[optB88-vdW] bismuth bromide (BiBr3), ultrathin sheet: E_vac − E_VBM = 7.45 eV
[DFT-LDA] TiSiC2 in R3m, Nb substituting for Ti, 1 in 7 (remark: doubtful): total magnetization of the cell = 0.002 μ_B, largest local spin magnetic moment μ_spin = 0.000 μ_B
[HSE] zinc selenite (ZnSeO3) in Pnma: calculated Eg = 5.11 eV
[SevenNet-0 (machine-learned potential)] W2ZrHf3N6 in R3: bulk modulus K = 244 GPa
[PBE+D3(BJ)] H4AsF in Cmc2_1: volumetric mass density = 1.064 g/cm3, avg. NN distance rNN = 1.335 angstrom, average bond length from As to its 3 closest atoms = 1.520 angstrom
[GGA-PBE] NaLaGa8 in C2/m, (010) surface, 8.9 Å film: work function = 3.89 eV
[GGA-PBE] CSi3 in R3m, (11-20) surface, 5.0 Å film: work function = 4.94 eV
[r²SCAN] cubic Li3Bi in Fm-3m, Sb substituting for Bi, 1 in 8 (remark: doubtful): avg. dopant–NN distance (8 neighbors) = 2.864 angstrom
[r²SCAN] IrO2 in P42/mnm, N substituting for O, 1 in 16: density of states within about 0.4 eV of the Fermi energy = 0.447 states/eV per atom
[GGA-PBEsol] WTaGe2Si2, (100)-cut slab, about 8 Å thick (on the ordered crystal's own axes), with Pt for the outermost Ge: work function = 4.87 eV
[MEAM (force field)] NiFe2 in P-3m1, (0001) surface plane, 4.8 Å film: surface formation energy = 2.28 J m⁻²
[GGA-PBE] indium (In) in P6_3/mmc, (0001) surface plane, 8.3 Å film: avg. NN distance rNN = 3.355 angstrom, film thickness (nucleus to nucleus) = 5.454 angstrom, separation of the closest pair of atoms = 3.355 angstrom
[GGA-PBE] AlGa in Aem2, (100) surface plane, 4.6 Å film: density of states within about 0.2 eV of the Fermi energy = 0.493 states/eV per atom
[rigid-ion Morse (force field)] ZnMgO2 in Pmn2_1, (100) surface plane, 8.3 Å film: surface formation energy = 1.27 J m⁻²
[r2SCAN+SOC] NbZr2C2N in P-3m1, (10-10) surface plane, 8.4 Å film (remark: doubtful: it includes the strain energy of another functional's geometry): surface formation energy = 3.45 J m⁻²
[GFN1-xTB (tight binding)] Ge4Si in P-1, V(Ge)^0 center (site 1 of 4), 30-atom cell (remark: doubtful): calculated E_gap (HOMO-LUMO) = 0.000 eV
[GGA-PBE] NiFeB2 in Amm2, (010) surface plane, 8.8 Å film: surface formation energy = 2.86 J m⁻²
[r²SCAN] TaZrBa2O6 in Fm-3m: aggregate shear-wave velocity VS = 3.574 km s⁻¹, elastic-constant Debye temperature TD = 488.1 K
[PBE0@PBE] MgNaBO3 in C2/c: calculated width of the largest electronic gap close to EF = 6.485 eV, calculated E_gap (HOMO-LUMO) = 6.485 eV
[GGA-PBEsol] KNa3Te2O6 in P-3: directionally averaged hole effective mass (harmonic mean) = 1.675 m_e, highest Γ-point phonon frequency of the simulation cell = 728.5 cm⁻¹
[DFT-LDA] B1 zirconium nitride: density of states within about 0.4 eV of the Fermi energy = 0.335 states/eV per atom
[RPBE] YScAl2O6 in R32: volume per atom = 10.3 Å³/atom
[GGA-PBEsol] Sn2ScSrSi2 in Amm2: density of states within about 0.2 eV of the Fermi energy = 0.432 states/eV per atom
[DFT-LDA] RuMo in P-6m2, (11-20) surface plane, 5.5 Å film (remark: doubtful: it includes the strain energy of another functional's geometry): surface formation energy = 3.16 J m⁻²